compound	case	functional	remark	result
the gas-phase reaction WF5 → WF4 + F	-	ωB97M(2)//PBE0-D3(BJ)	-	bond strength as the dissociation enthalpy at T = 298 K 439.6 kJ/mol
the gas-phase reaction WI → W + I	-	PBE0-D3(BJ)	a ground state's spin is unsure	bond strength as the dissociation enthalpy at T = 298 K 275.2 kJ/mol; ΔS(298 K, 1 bar) for the reaction 86 J/(mol K)
gas-phase reaction SnMe3(OEt) → SnMe3 + OEt	-	CCSD(T)//PBE0-D3(BJ)	not checked against measurements	bond strength as the dissociation enthalpy at T = 298 K 352.5 kJ/mol
gas-phase reaction InCl3(OH2) → InCl3 + H2O	-	CCSD(T)//PBE0-D3(BJ)	-	bond strength as the dissociation enthalpy at T = 298 K 76.6 kJ/mol
gas-phase reaction SiH2F2 → SiH2F + F	-	CCSD(T)//PBE0-D3(BJ)	-	bond strength as the dissociation enthalpy at T = 298 K 665.2 kJ/mol
gas-phase reaction SiF4(NH2Me) → SiF4 + MeNH2	-	ωB97M-V//PBE0-D3(BJ)	not checked against measurements	bond strength as the dissociation enthalpy at T = 298 K 50.7 kJ/mol; Gibbs free energy change of the reaction at 298 K and 1 bar 6 kJ/mol; Gibbs free energy change of the reaction at 500 K and 1 bar -26 kJ/mol; Gibbs free energy change of the reaction at 700 K and 1 bar -56 kJ/mol
gas-phase reaction Hf(NMe2)4(NCMe) → Hf(NMe2)4 + MeCN	NCMe: acetonitrile	ωB97M-V//PBE0-D3(BJ)	not checked against measurements	bond strength as the dissociation enthalpy at T = 298 K 28.0 kJ/mol; Gibbs free energy change of the reaction at 298 K and 1 bar -16 kJ/mol; Gibbs free energy change of the reaction at 500 K and 1 bar -48 kJ/mol; Gibbs free energy change of the reaction at 700 K and 1 bar -79 kJ/mol
gas-phase reaction BH2Me → BHMe + H	-	CCSD(T)//PBE0-D3(BJ)	not checked against measurements	bond strength as the dissociation enthalpy at T = 298 K 435.3 kJ/mol
the gas-phase reaction GaMe2(vinyl) → GaMe2 + vinyl	-	PBE0-D3(BJ)	not checked against measurements	bond strength as the dissociation enthalpy at T = 298 K 341.9 kJ/mol; ΔS(298 K, 1 bar) for the reaction 167 J/(mol K)
gas-phase reaction RhCp(CO)(PMe3) → RhCp(CO) + PMe3	-	ωB97M-V//PBE0-D3(BJ)	not checked against measurements; a ground state's spin is unsure	bond strength as the dissociation enthalpy at T = 298 K 241.4 kJ/mol; Gibbs free energy change of the reaction at 298 K and 1 bar 189 kJ/mol; Gibbs free energy change of the reaction at 500 K and 1 bar 152 kJ/mol; Gibbs free energy change of the reaction at 700 K and 1 bar 115 kJ/mol
gas-phase reaction WF5(NEt2) → WF5 + NEt2	-	PBE0-D3(BJ)	not checked against measurements	bond strength as the dissociation enthalpy at T = 298 K 293.7 kJ/mol; ΔS(298 K, 1 bar) for the reaction 214 J/(mol K)
gas-phase reaction Ti(NMe2)3(iPr-amd) → Ti(NMe2)3 + iPr-amd	iPr-amd: N,N'-diisopropylacetamidinato	PBE0-D3(BJ)	not checked against measurements	bond strength as the dissociation enthalpy at T = 298 K 366.6 kJ/mol; ΔS(298 K, 1 bar) for the reaction 232 J/(mol K)
the gas-phase reaction SnCp2 → SnCp + Cp	-	CCSD(T)//PBE0-D3(BJ)	not checked against measurements	bond strength as the dissociation enthalpy at T = 298 K 277.7 kJ/mol
gas-phase reaction SnF2(OH)2 → SnF(OH)2 + F	-	PBE0-D3(BJ)	-	bond strength as the dissociation enthalpy at T = 298 K 445.5 kJ/mol; ΔS(298 K, 1 bar) for the reaction 139 J/(mol K)
gas-phase reaction Pt(CO)3(PEt3) → Pt(CO)2(PEt3) + CO	-	PBE0-D3(BJ)	not checked against measurements	bond strength as the dissociation enthalpy at T = 298 K 81.4 kJ/mol; ΔS(298 K, 1 bar) for the reaction 168 J/(mol K)
the gas-phase reaction Ni(MeCp)(allyl) → Ni(allyl) + MeCp	-	r2SCAN-D4//PBE0-D3(BJ)	not checked against measurements	bond strength as the dissociation enthalpy at T = 298 K 398.7 kJ/mol